the reaction Ru(Me-amd)2(CO)2* → Ru(Me-amd)2(CO)* + CO* on Ru(10-15) precovered with 5.9 Si per nm², 1.69 nm² cell, Me-amd: N,N'-dimethylacetamidinate; rev-vdW-DF2 (remark: this method missed its lab check on clean surfaces' barriers; no saddle, as the path falls straight to the products); energy of the proposed path's top relative to the gas-phase reactant -2.63 eV
Ir(CH2CHCH2)3(ads) → Ir(CH2CHCH2)2(CH2CHCH)(ads) + H(ads) on Ir(111) at an O precoverage of 5.0 nm⁻², periodic surface cell of 1.61 square nanometres; rev-vdW-DF2 (remark: this method missed its lab check on clean surfaces' barriers; the barrier may be far too high, as the top wasn't joined to the reactant; the barrier may be too low, as DFT didn't follow the whole path; any barrier to entering the layer is left out; no saddle, as the path falls straight to the products); energy of the proposed path's top relative to the gas-phase reactant -1.07 eV